Computed values

parallel bilayer of SnS2 on H-MoTe2 in AbA CaB stacking, sites lettered from the bottom, anions in capitals, strained to a common lattice / rev-vdW-DF2 with spin-orbit coupling (remark: not checked against measurements; rough, as the gap is nearly or fully closed) / E_VBM(K) − E_vac (top side): -5.285 eV / contribution of layer 1 from the bottom to the valence band maximum: 100 % / contribution of layer 2 from the bottom to the valence band maximum: 0.00 % / CBM at M vs. vacuum (top surface): -5.390 eV / layer-projected weight of the conduction band minimum (CBM) on layer 1 from the bottom: 3 % / layer-projected weight of the conduction band minimum (CBM) on layer 2 from the bottom: 97 %
amorphous SiO2 with 4.1 OH per nm², reaction O-H* + RuO4 → O-RuO3(OH)* at a full inhibitor layer of 1,2,4-triazole (bound by triazole + OH* → C2H2N3* + H2O; 3.4 per nm²), less one molecule per cell,, 1.45 nm² cell / r2SCAN+rVV10 (remark: not checked against measurements; one patch of a glass that a learned potential made; the slab has a lower form) / TS energy relative to separated reactants: 0.86 eV / transition-state energy relative to the adsorbed state: 1.41 eV / increase in TS energy caused by the inhibitor, relative to the uninhibited surface, each at its best site: 0.23 eV / adsorbed-product state energy with respect to the isolated reactants: 0.73 eV
dissociation of adsorbed C2H5 into adsorbed C2H4 and H on Ru(10-11) / RPBE//rev-vdW-DF2 (remark: not checked against measurements) / reaction energy with each species adsorbed separately: -0.31 eV
homonuclear pair of neutral lithium atoms in isolation, lowest electronic state found, relative to the separate atoms / scalar-relativistic MP2 (remark: not checked against measurements; less sure, as one determinant describes the pair poorly) / E_int at R = 1.3 Å: 3.220 eV
otherwise H-covered Si0.5Ge0.5(001)-2×1, strained to the lattice of Si (−2.0%), reaction Si2H6(g) → SiH3* + SiH3* (dissociative adsorption) at the two atoms of one dimer (bare Ge and bare Ge), 2.36 nm² cell / HSE06-D3(BJ)//r2SCAN+rVV10 (remark: not checked against measurements; one random arrangement of the alloy) / adsorption energy before reaction, E(adsorbed) − E(separated): -0.64 eV / ΔE_rxn from the separated reactants to the product: -2.34 eV
amorphous oxide with a metal composition of In:Ga:Zn = 1:1:4, Zn atom (bonded to 4 O at 1.90 to 2.04 Å) (the higher in coupling of 2 such), defect-free, quenched sample 1 / r2SCAN (remark: such values missed their lab check; a learned potential made the glass) / QCC C_Q for Zn-67: 19.7 MHz / η_Q: 0.45
monoclinic ZrO2, space group P21/c, with Si substituted on 12.5% of the cation sublattice, stress-free, one quasi-random Zr28Si4O64 cell / HSE06 (remark: not checked against measurements; the monoclinic phase is strongly distorted; a more distorted form of the stress-free monoclinic phase is lower) / shortest lattice parameter of the pseudocubic cell: 5.064 Å / middle pseudocubic lattice parameter: 5.118 Å / longest pseudocubic lattice constant: 5.350 Å
HF-mediated Si–O bond cleavage of Si(OH)3-OH in water, 2 further explicit waters, etchant at 1 mol/L, associative path / r2SCAN-D4/SMD//B3LYP-D4 (remark: this method missed its lab check; the change with temperature is unreliable) / common logarithm of the transition-state theory (TST) rate per bond per second in 1 molar etchant at 80 °C: 3.0
Si2 on Co/Si-terminated CoSi(100) / rev-vdW-DF2 / adsorbate net charge from Bader charge analysis: 0.21 e / work function change upon adsorption at one adsorbate per 1.17 nm²: 0.13 eV / highest harmonic wavenumber of the adsorbate: 297 cm⁻¹
amorphous In-Ga-Zn oxide (In:Ga:Zn = 1:2:1), O atom (neighbours Ga at 1.85 Å (which has 4 O), Ga at 1.87 Å (4 O), Zn at 1.99 Å (3 O); 2.55 Å from the defect) at an O vacancy (charge 0; the missing O was bonded to 1 In, 2 Ga and 1 Zn; nearest metals In at 1.4 Å, Ga at 1.8 Å, Zn at 2.5 Å, Ga at 2.5 Å and Ga at 3.5 Å) / r2SCAN with half a core hole (remark: such values missed their lab check; a learned potential made the glass) / shift in the O K-edge absorption threshold with respect to the same atom without the defect: -0.20 eV / E_centroid(with defect) − E_centroid(without defect) for the same atom's O K-edge absorption: 0.00 eV
low-density amorphous InGaZnO4 (5.53 g/cm³), Ga atom (bonded to 4 O at 1.77 to 1.88 Å), defect-free, quenched sample 7 / HSE06 on r2SCAN geometries (remark: such values missed their lab check; a learned potential made the glass) / ⁷¹Ga C_Q: -25.6 MHz
SiClF(a) → SiF(a) + Cl(a) on NiSi(111)-Ni/Si / harmonic transition-state theory on r2SCAN+rVV10//rev-vdW-DF2 (remark: the same calculation in rev-vdW-DF2 missed its lab check on barriers; no saddle, as the path falls straight to the products) / log10 k_fwd (s⁻¹) at 200 °C: 10.5 / log10 k_fwd (s⁻¹) at 300 °C: 10.9 / log10 k_fwd (s⁻¹) at 400 °C: 11.1 / log10 of the reverse rate coefficient in s⁻¹ per surface site at 300 °C, for unit coverages of the reacting species: 2.7
bare m-HfO2(-111), band of the rock of CH3 bonded to Si (mixed with the antisymmetric Si-C stretch of CH3 bonded to Si; the 3rd highest in wavenumber of 3 such; 3 modes per cell) at the reacting site after the step SiMe3(NMe2) → SiMe3* + NMe2*, 1.3 nm² cell / r2SCAN+rVV10 (remark: such values missed their lab check in r2SCAN+rVV10; the product may have lower forms) / harmonic vibrational frequency (intensity-weighted average): 679 cm⁻¹ / harmonic wavenumber after deuteration (H → D): 547 cm⁻¹
unsupported (10-10) slab of corundum-type α-Al2O3 (space group R-3c) containing 4 cation layers, indexed on a 4.8 × 4.8 × 13.0 Å cell, bare / one-shot HSE06 on r2SCAN+rVV10 orbitals and geometries (remark: not checked against measurements; the film left that phase as it relaxed, and what it became depends on the search) / surface excess energy per unit area relative to the parent crystal, averaged over both sides: 1.591 J m⁻² / energy relative to the bulk α (corundum, R-3c) phase: 764.1 meV per cation
the gas-phase dissociation Si(NEtMe)(OMe)3 → Si(OMe)3 + NEtMe / r2SCAN-D4//ωB97X-D3(BJ) (remark: not checked against measurements) / energy required to break the bond at T = 0 K: 3.97 eV
the reaction HCOOH* → HCO* + OH* on Mo(110) / harmonic transition-state theory on r2SCAN+rVV10//rev-vdW-DF2 (remark: the same calculation in rev-vdW-DF2 missed its lab check on barriers) / log10 k_fwd (s⁻¹) at 200 °C: 10.7 / log10 k_fwd (s⁻¹) at 300 °C: 11.2 / log10 k_fwd (s⁻¹) at 400 °C: 11.5 / log10 of the reverse rate coefficient in s⁻¹ per surface site at 300 °C, for unit coverages of the reacting species: -4.0 / log10 γ at 300 °C, γ = reaction probability per gas-surface collision: 0.0
ZrBr4 adsorbed on Si-terminated ZrSi2(021) (axes c < a < b) / optB88-vdW//rev-vdW-DF2 (remark: the same calculation in rev-vdW-DF2 missed its lab check on binding energies) / adsorption free energy in the harmonic approximation at 200 °C and 10 Pa: -0.32 eV / adsorption free energy in the harmonic approximation at 300 °C and 10 Pa: -0.04 eV / adsorption free energy in the harmonic approximation at 400 °C and 10 Pa: 0.23 eV
CH3NCCH2 adsorbed on Al/Sc-terminated Al3Sc(111) / RPBE//rev-vdW-DF2 (remark: the same calculation in rev-vdW-DF2 missed its lab check) / energy of adsorption (negative = exothermic): -1.40 eV / formation energy E_f with respect to gaseous CH4, NH3 and H2: 3.97 eV
gaseous Mo(PH3), name: (phosphine)molybdenum / ωB97M-V//ωB97X-D3(BJ) (remark: the quintet is spin-contaminated, so the true gap may differ much; a species has a lower, rearranged form) / E_el(quintet) − E_el(septet): 0.25 eV
amorphous Ga-Zn oxide (Ga:Zn = 1:2), O vacancy (charge +1; the missing O was bonded to 2 Ga and 1 Zn; nearest metals Ga at 1.7 Å, Ga at 1.7 Å, Zn at 2.2 Å, Zn at 2.7 Å and Zn at 3.6 Å) / LAK on r2SCAN geometries (remark: not checked against measurements; a learned potential made the glass; this form is never the stable one in HSE06) / rms EPR linewidth ΔB_rms (whole pattern, In, Ga and H hyperfine structure): 36.5 mT / rms EPR linewidth ΔB_rms (whole pattern, In, Ga and H hyperfine structure, top-contributing nucleus left out): 13.8 mT / normalized participation ratio of the spin density (~160-atom cell): 0.068
YAG (Y3Al5O12), interstitial sodium atom (Na_i), with the pure elements as reservoirs / HSE06 (remark: a lower state may be missing; not checked against measurements) / midgap formation energy: 2.50 eV / equilibrium charge state for a mid-gap Fermi level: 1 e / defect formation energy of the +1 charge state for E_F at the valence band edge: -0.65 eV / defect formation energy of the 0 charge state for E_F at the valence band edge: 5.34 eV
Si4O5N2 in non-crystalline form, one H2 molecule, at one cell's lowest site, centred 2.76 Å from the nearest atom of the undisturbed glass, closest contact H to O 2.45 Å / r2SCAN+rVV10 (remark: not checked against measurements; a learned potential made the glass) / E(host + dissolved gas) − E(host) − E(free gas): -0.11 eV / change in zero-point energy on dissolution: 0.09 eV
stack of amorphous SiO2 between Ru(0001) electrodes with 1.1 extra O atoms/nm², interface 2 / PBEsol (remark: one small model of the interface; the same calculation in HSE06 failed its lab check on electron barriers) / p-type Schottky barrier height (Fermi level to oxide VBM): 2.99 eV
isolated slab with 6 metal-atom layers built from bulk P21/c ZrO2 in the (001) orientation, with 2 × (O added as a peroxide) on each face per 27 Å² cell / r2SCAN+rVV10 (remark: not checked against measurements) / bulk-referenced out-of-plane strain between cation planes 1 and 2 (labeled from the surface, two-face average): 1.1 % / bulk-referenced out-of-plane strain between cation planes 2 and 3 (labeled from the surface, two-face average): 1.3 % / bulk-referenced out-of-plane strain between cation planes 3 and 4 (labeled from the surface, two-face average): 1.2 %